Formula; Space group; System; Method; Remark; Result
TaSi2(10-12) surface reaction CH2* → CH* + H* (Si-terminated slab, 15.7 at./nm² of preadsorbed Si); -; periodic surface cell of 1.53 square nanometres; rev-vdW-DF2; "not checked against measurements; the surface itself rearranges; the layer rearranges into a higher form than its reference, and a lower one may exist; an adsorbed state may be short-lived; the layer has a lower arrangement that the search missed; the layer is metastable"; reaction energy E_rxn, non-interacting separate adsorbates 0.27 eV
diffusion of the interstitial O along the (101) twin boundary in MnP-type NiSi; -; -; RPBE; "not checked against measurements; some host atoms leave their sites in the lowest form"; segregation energy relative to the same defect in bulk NiSi (negative = favourable) -1.71 eV
clean (010) surface of β-Ga2O3; -; Mo atom (bonded to 6 C, and to Ga of the surface) of intact adsorbed Mo(CO)6, adsorption density 0.73 nm⁻²; r²SCAN+rVV10; the surface is metastable, as it has a lower form; "minimum bond distance r_min(Mo–C) 1.98 Å; length of the longest molybdenum–carbon bond 2.25 Å; Mo–Ga bond length to the surface 2.73 Å; z coordinate relative to the highest non-hydrogen atom of the slab without adsorbate 2.7 Å"
hydroxylated (-111) face of monoclinic-phase ZrO2 bearing 4.5 bridging OH groups per square nanometer; -; "C atom (bonded to O and Co; one of 2 alike) of intact adsorbed CoCp(CO)2, adsorption density 0.75 nm⁻²"; r²SCAN on r²SCAN+rVV10 geometries; less sure, as electrons probably drifted into a level that the hole pulls down; "Q_Bader of C (final state, incl. core-hole charge) 0.37 e; adsorbate Bader electron gain in the core-hole state (overstates charge transfer) 0.12"
gallium nitride; -; pair made of Mn incorporated on the Ga sublattice and H at an interstitial site, overall spin moment 3 μB when the defect charge is +2, 4 μB when it is +1; HISS; "the pair isn't bound at some charges; the carrier changes its orbital on the way; such barriers missed their lab check, and real ones can be far lower"; "classical activation energy for hole capture at charge +1, from the CC diagram 0.08 eV; non-radiative hole-capture barrier by Marcus theory, starting from charge state +1 0.09 eV"
iridium monosilicide; #62; Nb diffusing by the vacancy mechanism, at an Ir lattice site with a paired Ir vacancy, cell axes ordered b < a < c; r²SCAN; "this method missed its lab check; an upper bound"; Ea for diffusion at constant cv 2.93 eV
4H-SiC (11-20), clean; -; "surface Si atom (bonded to 3 C, and to S of the adsorbate; 0.1 Å above the adsorbate-free surface's top heavy atom) beside reacted EtSH (split into C2H5S (on Si) and H (on C)), adsorption density 0.93 nm⁻²"; r²SCAN on r²SCAN+rVV10 geometries; other products may be lower; "Bader atomic charge q(Si) in the electronic ground state 2.73 e; Q_Bader of Si (final state, incl. core-hole charge) 1.67 e"
amorphous SiO2 structure of typical density obtained via bond-switching moves; -; reaction Si-O + HCl → Si-Cl + H-O of one molecule with one Si-O bond, lowest of all such bonds tested; rev-vdW-DF2 on r²SCAN+rVV10 geometries; "the same calculation in r2SCAN+rVV10 missed its lab check on reaction energies; the glass is a bond-switching model"; net reaction energy E_rxn (reference: molecule in vacuum and empty glass matrix, negative values favorable) 0.00 eV
tetragonal SrTiO3; I4/mcm; Cd on Ti's site, net spin 1 μB at charge +1 and 0 μB at charge 0, in a metastable form at charge 0; DD-r²SCAN; "depends on the cell's size; may include a distortion of the host itself"; "ΔQ (+1/0) 3.31 amu^½ Å; largest single-atom relaxation between charge states +1 and 0 0.39 Å"
surface reaction Ni(cyclo[CCHCHCHCH])(CH2CHCH2)_ads → Ni(CH2CHCH2)_ads + cyclo[CCHCHCHCH]_ads on Ni(111); -; -; harmonic transition-state theory on optB88-vdW//rev-vdW-DF2; "the same calculation in rev-vdW-DF2 missed its lab check on barriers; an adsorbate's ring lies on the surface, and has nearly left its metal; no saddle, and the path may rise further"; "log10 of the rate constant of the forward reaction in s⁻¹ at 200 °C 4.7; log10 of the rate constant of the forward reaction in s⁻¹ at 300 °C 6.4; log10 of the rate constant of the forward reaction in s⁻¹ at 400 °C 7.4"
the reaction RuF5* → RuF4* + F* on Al/Ru-terminated RuAl(110); -; -; rev-vdW-DF2; "it probably has a faster way to split; further bonds break past the saddle"; "breaking Ru-F bond distance at the TS 2.27 Å; magnitude of the TS imaginary frequency with the slab atoms held fixed 259 1/cm; net Bader charge of the adsorbate at the transition state -2.52 e; change in forward activation energy on including zero-point energy -0.04 eV"
monoclinic (P21/c) Hf0.5Zr0.5O2 with La on 3.12% of the cation sites and P on 3.12% of the cation sites; -; stress-free, one quasi-random Hf15Zr15LaPO64 cell; r²SCAN+rVV10; -; "effective CN of La 6.6; mean bond length of lanthanum atoms 2.353 Å; effective CN of Hf 6.6; mean bond length of hafnium atoms 2.124 Å; effective CN of Zr 6.5; mean bond length of zirconium atoms 2.135 Å"